At the HSE06 level, Sn on Ga's site next to a vacancy of Ga in wurtzite GaN [P63mc] (charge -1, spin 1/2, about C1 symmetry, nucleus: Ga with 4 N at 1.95 Å, 3.48 Å from the atom with the most spin) shows a ⁶⁹Ga quadrupole coupling constant of 2.14 MHz, an asymmetry parameter of the electric-field-gradient (EFG) tensor of 0.63, an atomic spin population (Voronoi partitioning) of -0.001 electrons and a Np↑ − Np↓ in the atom's PAW sphere of -0.001 electrons.